First-principles data

* polar o-phase (Pca21) HfO2 (011) film with 6 layers of metal ions and vacuum on both sides, polar axis c, 1×2 cell, with 1 × (O²⁻ added on the positive face and O²⁻ taken off on the negative face) per 74 Å² cell: HSE06 on r2SCAN+rVV10 geometries (remark: not checked against measurements; the k-mesh can miss a band edge) IP of the P+ surface 5.89 eV, IP on the negative side of the polarization 6.58 eV, electron affinity of the positive polar surface 1.87 eV, electron affinity of the negative polar surface 2.57 eV, calculated band-gap energy (counting any surface states) 4.0 eV
* a free-standing (110) film of 8 cation layers cut from polar orthorhombic (Pca21) Hf0.5Zr0.5O2, polar axis c, Hf and Zr in alternate planes, with 4 H2O taken up on each face per 37 Å² cell: one-shot HSE06 on r2SCAN+rVV10 orbitals and geometries (remark: not checked against measurements; some molecules are loosely bound and turn easily; sensitive to the arrangement of H; the k-mesh can miss a band edge) ionization energy averaged over both surfaces 7.58 eV, mean electron affinity of the two faces 1.63 eV, calculated band-gap energy (counting any surface states) 5.9 eV
* a free-standing (111) film of 5 cation layers cut from monoclinic (P21/c) ZrO2, with 1 NH3 taken up on each face per 49 Å² cell: one-shot HSE06 on r2SCAN+rVV10 orbitals and geometries (remark: not checked against measurements; sensitive to the arrangement of H; the k-mesh can miss a band edge) ionization energy averaged over both surfaces 6.78 eV, mean electron affinity of the two faces 1.31 eV, calculated band-gap energy (counting any surface states) 5.5 eV